Simulation summary

We ran ωB97M-V/SMD//B3LYP-D4 on Int2 (Ga(OH)2(H2O)-PH2 + H3PO4, Ga–P cleavage, GaP cluster model, aq.) (2 further explicit waters, etchant at 1 mol/L, a path on which the metal first binds the new group; at this point: with the bond whole and a new group other than water on the metal) and found that its Ga-P WBO (bond to leaving group) is 0.46, its IAO charge on the central Ga atom is 1.22 e and its IAO partial charge of the leaving phosphorus atom is 0.23 e.